KTa₇Nb₂C₉ (No. 123)
functional: r2SCAN
bulk modulus K: 195 GPa

Fe₄Ni₃Pt₂ (No. 139)
functional: r2SCAN
bulk modulus K: 205 GPa

zirconium monotelluride (ZrTe) (No. 187)
functional: r2SCAN
bulk modulus K: 100 GPa

CuVO₃ (No. 12)
functional: r2SCAN+U
bulk modulus K: 96 GPa

CoNi₂Si₆ (No. 71)
functional: r2SCAN
bulk modulus K: 184 GPa

LiAl2AsS2 (Cmc21)
functional: r2SCAN
bulk modulus K: 53 GPa

CrGeO₅ (No. 7)
functional: r2SCAN+rVV10
bulk modulus K: 84 GPa

SrTi₃O₇ (No. 11)
functional: r2SCAN
bulk modulus K: 143 GPa

InNbBO₃N (No. 143)
functional: r2SCAN
bulk modulus K: 40 GPa

Hf₃Si₄AsTe (No. 63)
functional: r2SCAN
bulk modulus K: 112 GPa

ScGaTe₃ (No. 36)
functional: r2SCAN
bulk modulus K: 20 GPa

CuW2N3 (P-6m2)
functional: r2SCAN
bulk modulus K: 300 GPa

Ca₃CdO₄ (No. 12)
functional: r2SCAN
bulk modulus K: 123 GPa

Ti₂TcAl (No. 51)
functional: PBEsol
bulk modulus K: 164 GPa

Na₂HfGeO₅ (No. 19)
functional: r2SCAN+rVV10
bulk modulus K: 103 GPa

Cs₆Tl₂YTe₄F₂₃ (No. 12)
functional: r2SCAN+rVV10
bulk modulus K: 22 GPa

Li₃Ta₈Ru₃Ir₅Sn₃Ge₅ (No. 160)
functional: r2SCAN
bulk modulus K: 197 GPa

Ba₂Sc₂(B₂O₅)(BO₃)₂ (No. 15)
functional: r2SCAN
bulk modulus K: 99 GPa

FeTi₄Sn₃O₁₆ (No. 12)
functional: r2SCAN+U
bulk modulus K: 207 GPa

RhSn₁₀Ge₄SbO₃₂ (No. 69)
functional: r2SCAN
bulk modulus K: 215 GPa

Ca₃Ga₂ (No. 136)
functional: r2SCAN
bulk modulus K: 36 GPa

PtTl2 (P63/mmc)
functional: r2SCAN
bulk modulus K: 34 GPa

Ta3In2C2 (P63/mmc)
functional: r2SCAN
bulk modulus K: 172 GPa

natroxalate (sodium oxalate)
functional: r2SCAN+rVV10
bulk modulus K: 47 GPa

Ta₄VW₂Sn₂ (No. 139)
functional: r2SCAN
bulk modulus K: 138 GPa

WRh₄Zn₃ (No. 123)
functional: r2SCAN
bulk modulus K: 222 GPa

RhPt₂Si₆ (No. 71)
functional: r2SCAN
bulk modulus K: 173 GPa

Ca₆Cu₂₃ (No. 225)
functional: r2SCAN
bulk modulus K: 82 GPa

Pd₃Te₂ (No. 155)
functional: PBEsol
bulk modulus K: 96 GPa

RhAl₂ (No. 139)
functional: r2SCAN
bulk modulus K: 170 GPa

Li₂MgBr₄ (No. 69)
functional: r2SCAN+rVV10
bulk modulus K: 28 GPa

KLa2AsSe2 (P-3m1)
functional: r2SCAN+rVV10
bulk modulus K: 44 GPa